r²SCAN+U gives TlBiCoF$_{6}$ (space group P3, no. 143) an E above hull of 72 meV atom⁻¹, a ρ of 6.45 g/cm^3 and a DFT+SOC formation energy of -2.241 eV atom⁻¹. r2SCAN gives Ca$_{2}$LaZn$_{9}$ (space group R$\bar{3}$m, no. 166) an imaginary part of the dielectric constant due to interband transitions at 0.5 eV of 90, an imaginary part of the dielectric constant due to interband transitions at 0.75 eV of 53, an imaginary part of the dielectric constant due to interband transitions at 1 eV of 58, an imaginary part of the dielectric constant due to interband transitions at 1.25 eV of 39, an imaginary part of the dielectric constant due to interband transitions at 1.5 eV of 33 and an imaginary part of the dielectric constant due to interband transitions at 2 eV of 18. r²SCAN+rVV10 shifted to the HSE06 gap predicts that Rb2CdTiS4 (space group Pmmn) has a RI at 589 nm (along a) of 2.24, a b-axis refractive index at 589 nm of 2.27 and a refractive index at 589 nm for light polarized along c of 2.22. r2SCAN gives RhPd$_{2}$Ga$_{8}$ (space group C2/m, no. 12) an elastic constant C$_{44}$ of 33.1 GPa, an elastic constant C$_{55}$ of 30.4 GPa, an elastic constant C$_{66}$ of 28.3 GPa, an elastic constant C$_{15}$ of -18.9 GPa, an elastic constant C$_{25}$ of -1.6 GPa and an elastic constant C$_{35}$ of -14.0 GPa. r2SCAN predicts that La$_{2}$YFeSn (space group P4/mmm, no. 123) has an EFG V$_{zz}$ (La) of 32.6 ×10²¹ V/m², a quadrupole asymmetry parameter for lanthanum of 0.34, an abs(C$_{Q}$) for La of 163 MHz, a position of the highest-frequency peak in the lanthanum NQR spectrum of 34.4 MHz, an EFG V$_{zz}$ (Y) of -8.54 ×10²¹ V/m² and a quadrupole asymmetry parameter for yttrium of 0.00. r2SCAN predicts that PtZn$_{2}$Al$_{6}$ (space group Immm, no. 71) has a per-atom electron population of the occupied Pt(5d) states of 9.0, an occupied Pt 5d band center relative to the Fermi level of -4.75 eV, a per-atom electron population of the occupied Zn(3d) states of 9.9, an occupied Zn 3d band center relative to the Fermi level of -8.16 eV, a per-atom electron population of the occupied Al(3p) states of 2.3 and an occupied Al 3p band center relative to the Fermi level of -3.75 eV. r²SCAN+SOC predicts that NiFeTe$_{3}$ (space group P$\bar{6}$c2, no. 188) has a Ni orbital magnetic moment (spin quantization axis along a) of -0.007 Bohr magnetons, a Fe orbital magnetic moment (spin quantization axis along a) of 0.103 Bohr magnetons, a Te orbital magnetic moment (spin quantization axis along a) of -0.005 Bohr magnetons, an orbital contribution to the Ni magnetic moment with spins oriented along the c axis of 0.001 Bohr magnetons, an orbital contribution to the Fe magnetic moment with spins oriented along the c axis of 0.119 Bohr magnetons and an orbital contribution to the Te magnetic moment with spins oriented along the c axis of -0.001 Bohr magnetons. r²SCAN+rVV10 predicts that Fr2SiSb2 (space group Ibam) has an EFG V$_{zz}$ (Fr) of 16.0 ×10²¹ V/m², a quadrupole asymmetry parameter for francium of 0.61, an EFG V$_{zz}$ (Si) of -0.45 ×10²¹ V/m², a quadrupole asymmetry parameter for silicon of 0.86, an EFG V$_{zz}$ (Sb) of -31.4 ×10²¹ V/m² and a quadrupole asymmetry parameter for antimony of 0.84.